First-principles data

At the MACE-MPA-0 (machine-learned potential) level, tetragonal RhTi5Al6 intermetallic (P4/mmm) shows a bulk modulus B0 of 130 GPa. According to LDA, cubic rubidium cadmium trifluoride (Pm-3m) (remark: doubtful) has a cell volume per atom of 16.2 Å3/atom.